Simulation summary

| formula | symmetry | system | functional | remark | result | expt. |
|---|---|---|---|---|---|---|
| ZrIr₆Al | #123 | +1% uniaxial strain parallel to [001] | HSE06 | - | N(E) within ~0.2 eV of EF 0.567 states/eV per atom; E_strain 1.018 meV atom⁻¹; uniaxial stress (tension positive) 2.474 GPa | - |
| Ga₅N₂PAs₂ | #160 | - | HSE06 | doubtful: it includes the strain energy of another functional's geometry | formation energy per atom -0.20 eV/atom | - |
| Fr₄CuBr₃ | #65 | - | r2SCAN | doubtful | hole eff. mass (directional harmonic avg.) 1.884 m₀ | - |
| Cs₂MgPb | #63 | - | MACE-MPA-0 (machine-learned potential) | - | formation energy per atom -0.10 eV/atom | - |
| HfRhCoGa | #216 | [110], [001] shear strain component = +1.2% | PBEsol+DMFT | - | largest paramagnetic-state d-shell local moment at long times 0.573 μB; instantaneous d-shell moment (maximum over sites) 1.483 μB; quasi-particle mass in units of the bare band mass 1.760 | - |
| TiNi₆Ge₆ | #191 | - | PET-OMat-S (machine-learned potential) | - | Hill shear modulus 56.80 GPa; aggregate Young's modulus Y (VRH) 150.4 GPa; elastic stiffness constant C11 190.6 GPa; elastic stiffness constant C12 105.5 GPa; elastic stiffness constant C13 102.9 GPa; elastic stiffness constant C33 306.6 GPa | - |
| B-tantala | #15 | (001) biaxial strain, ε = +1% | GW (G0W0 from r2SCAN) | - | calculated bandgap 4.62 eV | unstrained Ta2O5 (phase not stated): band gap 3.9 eV |
| Rb₂MnI₆ | #225 | at the lattice parameters of K₂MnI₆ | MS1 | - | net spin moment 0.33 μB/atom | - |
| hexagonal La2O3 | P-3m1 | +5.4% shear strain between [11-20] and [1-100] | PET-MAD-S 1.6 (machine-learned potential) | - | E_strain 5.240 meV atom⁻¹; shear stress σs 1.927 GPa | - |
| Na2CrO4 | R-3 | -0.5% biaxial strain in the (0001) plane | PBEsol | - | calculated bandgap 2.94 eV | - |
| Cd₅ZnS₂Te₄ | #8 | - | PBEsol | - | V/N 29.7 Å^3/atom | - |
| TiGeSe | P4/nmm | - | PBEsol+DMFT | - | largest paramagnetic-state d-shell local moment at long times 0.103 μB; instantaneous d-shell moment (maximum over sites) 1.573 μB; quasi-particle mass in units of the bare band mass 1.145 | - |
| TaMoCo | I4mm | - | HSE06 | doubtful | bulk modulus B0 214 GPa | - |
| WMoO₆ | #160 | - | LDA | doubtful: it includes the strain energy of another functional's geometry | formation energy per atom -2.37 eV/atom | - |
| Ni₃SbI₃ | #6 | at the lattice parameters of Zn₃SbI₃ | HSE06 | doubtful | net spin moment 0.34 μB/atom | - |
| Ac2O3 | P-3m1 | -1% biaxial strain in the (0001) plane | r2SCAN | - | conduction-band effective mass 0.33 m₀ | - |
| Pb₆MoW₃O₁₈ | #146 | at the lattice parameters of Ba₆MoW₃O₁₈ | r2SCAN | doubtful | conduction-band effective mass 6.62 m₀ | - |
| InGa3N4 | Pmm2 | - | GFN1-xTB (tight binding) | - | Hill shear modulus 46.38 GPa; aggregate Young's modulus Y (VRH) 119.3 GPa; Poisson's ratio (Hill) 0.286; HV (empirical estimate) 7.004 GPa; polycrystalline longitudinal elastic wave velocity vl 5.207 km s⁻¹; polycrystalline transverse sound velocity 2.850 km s⁻¹ | - |
| Sc6P4SeS | C2 | - | PET-MAD-S 1.6 (machine-learned potential) | - | formation energy per atom -1.84 eV/atom | - |
| Pb₆Ge₄Se₄TeS₅ | #6 | - | PBEsol | - | V/N 25.0 Å^3/atom | - |
| Pt2ZnGe2 | P-3m1 | at 8 GPa | vdW-DF3-opt2 | - | N(E) within ~0.2 eV of EF 0.437 states/eV per atom | - |
| TaMo | Fd-3m | - | PBEsol | - | V/N 16.3 Å^3/atom | - |
| CdAs₂ (cadmium diarsenide) | #98 | (110) biaxial strain, ε = -1% | sX-LDA | - | photon energy at which the absorption coefficient reaches 10 μm⁻¹ 1.892 eV; 589 nm reflectivity 43.74 %; optical constant n at 589 nm 4.746; optical extinction coefficient at a wavelength of 589 nm 0.852; optical constant n at 193 nm 1.281; optical extinction coefficient at a wavelength of 193 nm 2.254 | - |
| Pb4Sn3S6Se | Cm | -2% uniaxial strain along [010] | SG4 | doubtful: the k-points may have missed a band edge, or a crossing of bands | calculated bandgap 0.26 eV | - |